GeSe2 with an amorphous structure, one H2O molecule, at one cell's bottleneck, in a ring of 10 Ge and 10 Se atoms, centred 2.46 Å from the nearest atom of the undisturbed glass, closest contact H to Se 2.33 Å; rev-vdW-DF2 on r2SCAN+rVV10 geometries (remark: not checked against measurements; a learned potential made the glass; one of the path's saddles is unconfirmed, so the barrier may be too low); gas permeation barrier, taken as the maximum insertion energy along the easiest path through the glass with respect to the free gas -0.10 eV; E_TS − E_min for diffusion (TS: highest point of the easiest path through the glass, min: lowest-energy site) 0.46 eV